- Ga₂AlSb₃ (I4̄m2): GW (G0W0 from PBE) calculated Eg^dir 0.768 eV
- HfNb2N3 (I4/mmm): PET-MAD-S 1.6 (machine-learned potential) average volume per atom 11.2 Å³ per atom
- LiPdO₆Cl (P312): RPBE average volume per atom 11.4 Å³ per atom
- NiPtAgAl (P4mm): DFT-PBE C13 137.3 GPa, C33 171.2 GPa, C44 79.32 GPa, free-carrier plasma energy averaged over all directions 5.188 eV, Drude plasma frequency for light polarized in the basal plane 5.073 eV, intraband plasma frequency ωp (E ∥ c) 5.410 eV
- TaNb₃N₄ (C2/m): PET-OMat-S (machine-learned potential) average volume per atom 11.0 Å³ per atom
- titanium (Ti) (Fm3̄m): GFN1-xTB (tight binding) θD from elastic constants 473.4 K [observed: Ti (P63/mmc): Debye temperature = 430 K (approximate value)]
- BaSrSnTiO₆ (Pmm2): DFT (LDA) formation energy per atom -3.10 eV/atom
- Fe₂MnNiB₄ (Pm): DFT-PBEsol magnetic moment 0.40 μB per atom